Computed values

[TASK on r²SCAN+rVV10 geometries] capacitor stack at 0 V (film: wurtzite Al0.67Sc0.33N (0001), both electrodes: Ti-terminated TiB2 (0001)), 8 cation layers thick, ordered alloy with zigzag minority-cation chains, AlB2-type TiB2 strained to match the film, abrupt interfaces, single domain (remark: the same calculation in HSE06 missed its lab check; the electrode is strained by up to 6.8%; sensitive to spin): electron SBH at the interface on the tail side of the polarization vector = 0.78 eV, electron barrier Φe at the interface with positive bound polarization charge = 2.14 eV, Schottky barrier for holes ΦBp (P away from the contact) = 3.29 eV, Schottky barrier for holes ΦBp (P toward the contact) = 1.93 eV
[r²SCAN+rVV10] clean Ru(0001) surface after uptake of 7.9 O atoms/nm², removal of one surface atom as Ru(g), 0.76 nm^2 surface supercell (remark: not checked against measurements; an upper bound): lowest removal energy found among the sites, with any ligands supplied by the surface = 8.05 eV
[PBEsol ΔSCF on r²SCAN+rVV10 geometries] amorphous SiO2 with 4.1 OH per nm², surface O atom (bonded to Si, and to B of the adsorbate; 2.3 Å below the adsorbate-free surface's top heavy atom) beside reacted BF3 (split into BF2 (on O) and F (on Si)), coverage 0.69 per nm² (remark: its lab check passed, but had no case like this; one small patch, and a learned potential made the glass; the surface is metastable, as it has a lower form; other products may be lower): O 1s XPS binding energy referred to the vacuum level of the surface before adsorption and calibrated to a single measured peak = 538.67 eV, EB(O 1s) − EB(substrate O 1s) = 0.51 eV
[r²SCAN on r²SCAN+rVV10 geometries] a-SiOₓ (x = 1.5, Si44O66 model), reaction Si-O + HF → Si-F + H-O of one molecule with one Si-O bond, for a representative 1.63 Å Si–O bond, attacked Si coordinated by 3 O and 1 Si, leaving O by 2 Si, Si–O–Si angle 137° (remark: the same calculation in r2SCAN+rVV10 missed its lab check on reaction energies; the glass is a bond-switching model): energy of the product minus that of the free molecule plus the empty glass = 0.48 eV
[r²SCAN-D4//ωB97X-D3(BJ)] the gas-phase ion-pair formation e⁻ + CoCl2(OH) → CoCl2⁺ + OH⁻ + e⁻ (remark: not checked against measurements): thermodynamic threshold energy at 0 K = 10.86 eV
[ωB97X-D3(BJ)] gaseous Zn(NMe2)2, name: bis(dimethylamido)zinc: Zn–N distance (center to ligand) = 1.804 Å, angle N-Zn-N = 180 deg
[HSE06 on r²SCAN geometries] amorphous In-Ga-Zn oxide (In:Ga:Zn = 4:1:1), In atom (bonded to 5 O; 3.91 Å from the defect) at an O vacancy holding two H (charge +2; as one H on metal and a hydroxyl; the missing O was bonded to 3 In and 1 Zn; nearest metals Zn at 1.9 Å, In at 2.1 Å, In at 2.2 Å, In at 2.4 Å and In at 3.6 Å) (remark: such values missed their lab check, which had only other elements; a learned potential made the glass): ¹¹⁵In nuclear quadrupole coupling constant (C_Q) = -159 MHz
[HSE06] interstitial hydrogen near the interface between amorphous Al2O3 and the underlying amorphous InGaZnO4, d = 1.7 Å from interface 1 into a-InGaZnO4, bonding: 1 O (q = +1), 2 In (q = -1), EF = VBM of a-InGaZnO4, reference: molecular H2 (remark: one site in one model; not checked against measurements): E^f (q = +1) = -3.22 eV